DFT results

| Crystal | Symmetry | Functional | CBM effective mass [m_0] |
|---|---|---|---|
| Cs3ClBr2 | P-3m1 | TM | 0.40 |
| Rb2SrSe2O8 | R-3m | r²SCAN | 0.51 |